Task: estimate the DFT-PBEsol result for wurtzite AlN alloyed with Zn and Ti at 4.17% and 4.17% of the cation sites, respectively (no applied stress, one SQS realization with cell contents Al44Zn2Ti2N48) (remark: the same calculation in r2SCAN+rVV10 missed its lab check).
Answer: optical permittivity perpendicular to c 4.80 and optical permittivity along c 5.10

Task: estimate the r2SCAN+rVV10 result for wurtzite AlN doped with 16.7% Y on the cation sites ((0001) film, in-plane biaxial strain 0%, a single quasi-random Al40Y8N48 configuration) (remark: this method missed its lab check).
Answer: optical permittivity perpendicular to c 4.72 and optical permittivity along c 4.85

Q: What does DFT-PBEsol give for wurtzite Al0.67Sc0.33N with Ga on 25% of the cation sites (stress-free, one quasi-random Al20Sc16Ga12N48 cell) (remark: the same calculation in r2SCAN+rVV10 missed its lab check)?
A: The optical permittivity perpendicular to c is 5.70 and the optical permittivity along c is 5.98.

Q: What does DFT-PBEsol give for wurtzite AlN doped with Y (8.33% of all cation sites), with the dopants restricted to alternating c-planes (fully relaxed Al44Y4N48 supercell) (remark: the same calculation in r2SCAN+rVV10 missed its lab check)?
A: The optical permittivity perpendicular to c is 4.87 and the optical permittivity along c is 5.01.

Q: What does DFT-PBEsol give for wurtzite ZnO with Mg on 50% of the cation sites ((0001) film at +3% biaxial strain, one quasi-random Zn24Mg24O48 cell) (remark: the same calculation in r2SCAN+rVV10 missed its lab check)?
A: The optical permittivity perpendicular to c is 3.80 and the optical permittivity along c is 3.91.

Task: estimate the DFT-PBEsol result for wurtzite GaN alloyed with Mg and Hf at 12.5% and 12.5% of the cation sites, respectively (no applied stress, one SQS realization with cell contents Ga36Mg6Hf6N48) (remark: the same calculation in r2SCAN+rVV10 missed its lab check).
Answer: optical permittivity perpendicular to c 6.03 and optical permittivity along c 6.33

Task: estimate the DFT-HSE06 result for wurtzite AlN alloyed with Be and Si at 8.33% and 8.33% of the cation sites, respectively (no applied stress, one SQS realization with cell contents Al40Be4Si4N48) (remark: the same calculation in r2SCAN+rVV10 missed its lab check).
Answer: optical permittivity perpendicular to c 4.17 and optical permittivity along c 4.37

Task: estimate the DFT-r2SCAN result for wurtzite AlN doped with 33.3% Gd on the cation sites ((0001) film, in-plane biaxial strain -3%, a single quasi-random Al32Gd16N48 configuration) (remark: the same calculation in r2SCAN+rVV10 missed its lab check).
Answer: optical permittivity perpendicular to c 5.45 and optical permittivity along c 5.49

Task: estimate the DFT (LDA) result for wurtzite GaN alloyed with Li and Hf at 4.17% and 8.33% of the cation sites, respectively (no applied stress, one SQS realization with cell contents Ga42Hf4Li2N48) (remark: the same calculation in r2SCAN+rVV10 missed its lab check).
Answer: optical permittivity perpendicular to c 5.87 and optical permittivity along c 6.07

Q: What does r2SCAN+rVV10 give for wurtzite GaN with Sr on 8.33% of the cation sites and Si on 8.33% of the cation sites (stress-free, one quasi-random Ga40Sr4Si4N48 cell) (remark: this method missed its lab check)?
A: The optical permittivity perpendicular to c is 5.52 and the optical permittivity along c is 5.68.

Q: What does DFT (LDA) give for wurtzite GaN doped with 41.7% Er on the cation sites (no applied stress, one SQS realization with cell contents Ga28Er20N48) (remark: the same calculation in r2SCAN+rVV10 missed its lab check)?
A: The optical permittivity perpendicular to c is 6.50 and the optical permittivity along c is 6.60.

Q: What does DFT (LDA) give for hexagonal wurtzite AlN having Be on 18.8% of its cation sites and compensating vacancies on 6.25% of its N sites (no applied stress, one SQS realization with cell contents Al39Be9N45) (remark: the same calculation in r2SCAN+rVV10 missed its lab check)?
A: The optical permittivity perpendicular to c is 4.45 and the optical permittivity along c is 4.68.